First-principles data

| Formula | Symmetry | Theory | Result |
|---|---|---|---|
| As₂BK₃ | C2/c | r²SCAN | formation energy -0.51 eV per atom |
| AgIn2Te3I | Cm | derived from the RPA on the volume (on r²SCAN's orbitals) | density by the RPA 5.56 g/cm³ |
| B₂C₃Th₃(11-1) | P2/m | GGA-PBEsol | surface energy 1.19 J/m² |
| Na₂Se₃Sn | P2₁/c | r²SCAN+rVV10 | bulk modulus 18 GPa |
| rock-salt MnN(210) | Fm-3m | r²SCAN | work function 3.91 eV |
| CdCoGd₄ | F-43m | r²SCAN | formation energy -0.17 eV per atom |
| CuHg₃Pd₄ | P4/mmm | r²SCAN | bulk modulus 138 GPa |
| Mg3SiO4F2 | Pnma | r²SCAN | computed band gap 6.12 eV |